DFT results

bare a-InGaZnO4 surface, surface Ga atom (bonded to 4 O, and to O of the adsorbate; 1.6 Å below the adsorbate-free surface's top heavy atom) beside reacted H2O (split into OH (on Ga and In) and H (on O)), at a coverage of 0.86/nm²
functional: PBEsol ΔSCF on r²SCAN+rVV10 geometries
remark: its lab check passed, but had no case like this; one small patch, and a learned potential made the glass; other products may be lower
Ga 2p3/2 binding energy shift relative to the substrate peak: 0.99 eV

clean (10-10) surface of GaN, surface Ga atom (bonded to 3 N, and to Cl of the adsorbate; 0.1 Å below the adsorbate-free surface's top heavy atom) beside reacted SiH2Cl2 (split into ClH2Si (on Ga and N) and Cl (on Ga)), at a coverage of 1.01/nm²
functional: r²SCAN ΔSCF on r²SCAN+rVV10 geometries
remark: its lab check passed, but had no case like this; other products may be lower
Ga 2p3/2 binding energy shift relative to the substrate peak: 0.44 eV
Ga 2p3/2 CLS in the initial-state approximation, relative to the substrate peak: 0.34 eV
final-state term of ΔEB(Ga 2p3/2) relative to the substrate peak: 0.10 eV